crystal & symmetry & functional & remark & result \\
\hline
tetragonal ZrTiPt & #129 & HSE06 hybrid DFT & - & minimum optical phonon frequency ω$_{min}$ at the Γ point (imaginary modes negative) 78.21 cm^-1 \\
rhombohedral CaAgSeI & #166 & SevenNet-0+D3(BJ) (machine-learned potential) & without LO-TO splitting & top zone-centre optical mode 202 cm^-1 \\